Computed values

Cr3MnGa2 [P4mm], Al substituting for Ga (next to 6 Cr, 4 Ga and 4 Mn), 1 in 8
functional: PET-MAD-S 1.6 (machine-learned potential)
energy of substitution: -0.40 eV

NiCo$_3$Si$_8$ [No. 123], Mn atom occupying a Co lattice site (MnCo) (site 1 of 2), substituted fraction x = 1/12
functional: SevenNet-l3i5 (machine-learned potential)
energy of substitution: 0.17 eV

Sc$_3$AsTe$_3$ [No. 11], Se atom occupying an As lattice site (SeAs), substituted fraction x = 1/4
functional: BEEF-vdW
remark: doubtful: it includes the strain energy of another functional's geometry
energy of substitution: -0.71 eV

Ni3Ti-type Pt$_3$Ti, Lu atom occupying a Ti lattice site (LuTi) (site 2 of 2), substituted fraction x = 1/8
functional: DFT (PBEsol)
energy of substitution: -0.68 eV

rock-salt titanium carbide, S atom occupying a C lattice site (SC), substituted fraction x = 1/27
functional: DFT (PBEsol)
energy of substitution: -0.53 eV

stannite HgCu$_2$GeTe$_4$ [No. 121], Zn atom occupying a Hg lattice site (ZnHg), substituted fraction x = 1/4
functional: DFT (r2SCAN)
energy of substitution: -0.59 eV

Mn2Fe2Co [I4/mmm], Re substituting for Mn, 1 in 10
functional: optB88-vdW
remark: doubtful: it includes the strain energy of another functional's geometry
energy of substitution: -0.06 eV

Cd5ZnS6 [P31m], N substituting for S (site 1 of 3), 1 in 18
functional: DFT (r2SCAN)
energy of substitution: 4.03 eV